First-principles data

Within HSE06+MBD-FI (on r2SCAN+rVV10's structures), monoclinic Sb2OSe2 (C2/m, monoclinic) (scheme: MBD-FI, parts: layers) is found to have a HSE06+MBD-FI exfoliation energy of 19.9 meV/Å².